Calculated properties

Formula	System	Functional	Remark	Average O-Mo distance in the surface bonds [angstrom]	Mean Bader charge summed over the atoms of a molecule's largest adsorbed fragment [e]	Shift in the slab cell's dipole moment on inhibitor coverage, relative to the uninhibited surface (positive end towards vacuum counted as positive) [e Å]
OH-terminated a-MoO₃ (4.1 OH/nm²) as a model for molybdenum native oxide	inhibitor layer of butylphosphonic acid (bound by BuPO3H2 + OH* → PC4H10O3* + H2O), lateral cell area 1.46 nm², 0.7 molecules per square nanometre	r2SCAN+rVV10	one patch of a glass that a learned potential made; sensitive to the site; some protons have moved	2.25	0.13	0.63